Simulation summary

crystal  symmetry  theory  remark  enthalpy of mixing ΔH_mix from the P4/nmm end members CoPdSi and RuPdSi [meV per atom]
CoRuPd2Si2  #115  HSE12s  doubtful: the cell and its end members may not have kept one structure  -296.0
Co3RuPd4Si4  #121  DFT (PBEsol)  doubtful: the cell and its end members may not have kept one structure  7.843